crystal & system & method & remark & result \\
\hline
amorphous SiO2 with 4.1 OH/nm² & reaction Ru(tmm)(CO)3 → Ru(tmm)(CO)2* + CO (Ru(tmm)(CO)3 = tricarbonyl(trimethylenemethane)ruthenium) at a full inhibitor layer of phenol (bound by phenol + OH* → C6H5O* + H2O; 4.1 per nm²), less one molecule per cell,, A = 1.45 nm², P = 10 Pa & transition-state theory on optB88-vdW//r2SCAN+rVV10 & not checked against measurements; a product has no bond to the surface, and might desorb; from a constrained structure, not a true saddle; one patch of a glass that a learned potential made; the constraint may raise the top; the slab has a lower form; with estimated vibrations & common logarithm of the net per-site reaction rate in s⁻¹ at 150 °C, competition from other reactions ignored -25.6; common logarithm of the net per-site reaction rate in s⁻¹ at 250 °C, competition from other reactions ignored -21.0; common logarithm of the net per-site reaction rate in s⁻¹ at 350 °C, competition from other reactions ignored -17.9 \\
clean TiN(100) & reaction Ru(chd)(CO)3 → C9H7O3Ru* + H* (by C-H scission, on the surface's metal atoms; Ru(chd)(CO)3 = tricarbonyl(1,3-cyclohexadiene)ruthenium) at a full inhibitor layer of aniline (bound by aniline → C6H6N* + ½ H2; 4.5 per nm²), A = 1.78 nm², P = 10 Pa & transition-state theory on r2SCAN+rVV10 & not checked against measurements; from a constrained structure, not a true saddle; the final products' energy is unknown; with estimated vibrations & common logarithm of the net per-site reaction rate in s⁻¹ at 150 °C, competition from other reactions ignored -53.1; common logarithm of the net per-site reaction rate in s⁻¹ at 250 °C, competition from other reactions ignored -43.3; common logarithm of the net per-site reaction rate in s⁻¹ at 350 °C, competition from other reactions ignored -36.6 \\
0.25 ML O(hcp)/Ru(0001) in the (2×2) phase & reaction Ru(EtCp)2 → C14H17Ru* + H* (by C-H scission, on the surface's metal atoms; Ru(EtCp)2 = bis(ethylcyclopentadienyl)ruthenium) at a full inhibitor layer of (dimethylamino)trimethylsilane (bound by SiMe3(NMe2) → SiC3H9* + C2H6N*; 1.1 per nm²), A = 1.76 nm², P = 10 Pa & transition-state theory on r2SCAN+rVV10 & not checked against measurements; assumes that the H is carried off; the inhibitors move aside, over an unknown barrier; with estimated vibrations & common logarithm of the net per-site reaction rate in s⁻¹ at 150 °C, competition from other reactions ignored 0.1; common logarithm of the net per-site reaction rate in s⁻¹ at 250 °C, competition from other reactions ignored 0.0; common logarithm of the net per-site reaction rate in s⁻¹ at 350 °C, competition from other reactions ignored 0.0 \\
amorphous HfO2 with 6.7 OH per nm² & reaction Hf(NEtMe)4 → HfC12H32N4(H)* (in which the surface's O-H bond parts, with what it took from the surface in brackets; Hf(NEtMe)4 = tetrakis(ethylmethylamido)hafnium) at a full inhibitor layer of butylphosphonic acid (bound by BuPO3H2 + OH* → PC4H10O3* + H2O; 3.3 per nm²), less one molecule per cell,, 1.19 nm² cell, gas at 10 Pa & transition-state theory on optB88-vdW//r2SCAN+rVV10 & not checked against measurements; from a constrained structure, not a true saddle; one patch of a glass that a learned potential made; the product can fall back, so it assumes a further step that takes 1 s; with estimated vibrations & common logarithm of the net per-site reaction rate in s⁻¹ at 150 °C, competition from other reactions ignored 3.6; common logarithm of the net per-site reaction rate in s⁻¹ at 250 °C, competition from other reactions ignored 2.4; common logarithm of the net per-site reaction rate in s⁻¹ at 350 °C, competition from other reactions ignored -0.7 \\
clean (110) surface of tungsten & reaction HfCl4 → HfCl3* + Cl* at a full inhibitor layer of 1-octanethiol (bound by OctSH → C8H17S* + ½ H2; 6.1 per nm²), less one molecule per cell,, A = 1.48 nm², P = 10 Pa & transition-state theory on r2SCAN+rVV10 & not checked against measurements; from a constrained structure, not a true saddle; the inhibitors move aside, over an unknown barrier; the product can fall back, so it assumes a further step that takes 1 s; the top may be a constrained point on the way into the layer; with estimated vibrations & common logarithm of the net per-site reaction rate in s⁻¹ at 150 °C, competition from other reactions ignored -11.6; common logarithm of the net per-site reaction rate in s⁻¹ at 250 °C, competition from other reactions ignored -10.1; common logarithm of the net per-site reaction rate in s⁻¹ at 350 °C, competition from other reactions ignored -10.6 \\
clean (111) surface of copper & reaction C12H28NSi* → CH2* + C11H26NSi* at a full inhibitor layer of (dimethylamino)dimethyl(octyl)silane (bound by SiMe2(nOct)(NMe2) → SiC12H28N* + ½ H2; 1.3 per nm²), 1.48 nm² supercell & transition-state theory on rev-vdW-DF2//r2SCAN+rVV10 & r2SCAN+rVV10 missed its lab check on layers' densities and losses; counts from a higher form of the layer; faster ways of decomposing weren't searched; no saddle was found; the product can fall back, so it assumes a further step that takes 1 s; the products may lie far above their lowest places; with estimated vibrations & common logarithm of the net per-site reaction rate in s⁻¹ at 150 °C, competition from other reactions ignored -16.9; common logarithm of the net per-site reaction rate in s⁻¹ at 250 °C, competition from other reactions ignored -13.7; common logarithm of the net per-site reaction rate in s⁻¹ at 350 °C, competition from other reactions ignored -11.5; common logarithm of the net per-site reaction rate in s⁻¹ at 450 °C, competition from other reactions ignored -9.9 \\